Simulation summary

When the aqueous cleavage of the Si-O bond of Si(CH3)3-OSi(OH)3 (a cluster model of a silylated oxide or low-k film) by HF with H3O⁺ (3 further explicit waters, etchant at 1 mol/L, its parts already together, direct path with no adduct) is calculated with PBE0-D3(BJ)/SMD//B3LYP-D4 (remark: this method missed its lab check), the Gibbs energy of the reactant complex relative to the separated reactants (25 °C) is 18.3 kJ/mol, the Gibbs energy of the transition state relative to the separated reactants (Si-F forms, Si-O breaks and 3 H transfers, 25 °C) is 99.9 kJ/mol and the Gibbs energy of the product complex relative to the separated reactants (25 °C) is 11.2 kJ/mol. When the Si(OH)$_{2}$-Si + F⁻ reaction in water (Si–Si cleavage, (100)-like edge of the H-capped Si10 cage) (3 further explicit waters, etchant at 1 mol/L, associative path) is calculated with r2SCAN-D4/SMD//B3LYP-D4 (remark: this method missed its lab check), the Gibbs energy of the reactant complex relative to the separated reactants (25 °C) is 3.9 kJ/mol, the Gibbs energy of the first transition state relative to the separated reactants (Si-F forms, 25 °C) is 31.8 kJ/mol, the Gibbs energy of the first intermediate relative to the separated reactants (adduct, 25 °C) is 20.2 kJ/mol, the Gibbs energy of the second transition state relative to the separated reactants (Si-Si breaks, 25 °C) is 25.5 kJ/mol, the Gibbs energy of the second intermediate relative to the separated reactants (with the bond broken and a new group on the center, 25 °C) is 0.9 kJ/mol and the Gibbs energy of the third transition state relative to the separated reactants (H transfer, 25 °C) is 2.6 kJ/mol. When the aqueous cleavage of the Sn-O bond of Sn(CH3)(OH)2-OSn(OH)2CH3 (a cluster model of a tin-oxo resist) by HF with H3O⁺ (3 further explicit waters, etchant at 1 mol/L, its parts already together, a path on which the metal first binds the new group) is calculated with ωB97M-V/SMD//B3LYP-D4 (remark: this method missed its lab check; includes the metal's uptake of water; the metal may hold too few waters; forms with a further bridge, which can be much lower, were left out), the Gibbs energy of the reactant complex relative to the separated reactants (25 °C) is -56.4 kJ/mol, the Gibbs energy of the first transition state relative to the separated reactants (Sn-F forms, 25 °C) is -21.5 kJ/mol, the Gibbs energy of the intermediate relative to the separated reactants (with the bond whole and a new group other than water on the metal, 25 °C) is -84.6 kJ/mol, the Gibbs energy of the second transition state relative to the separated reactants (Sn-O breaks, 25 °C) is -39.2 kJ/mol and the Gibbs energy of the product complex relative to the separated reactants (25 °C) is -53.5 kJ/mol. We ran ωB97M-V/C-PCM//B3LYP-D4 on the cleavage of the Ge–Si bond by HF in water for the GeHF$_{2}$-SiH$_{3}$ cluster model of SiGe (3 further explicit waters, etchant at 1 mol/L, direct path with no adduct) (remark: this method missed its lab check) and found that its Gibbs energy of the reactant complex relative to the separated reactants (25 °C) is 21.0 kJ/mol, its Gibbs energy of the transition state relative to the separated reactants (Ge-F forms, Ge-Si breaks and 3 H transfers, 25 °C) is 191.6 kJ/mol and its Gibbs energy of the product complex relative to the separated reactants (25 °C) is 5.7 kJ/mol.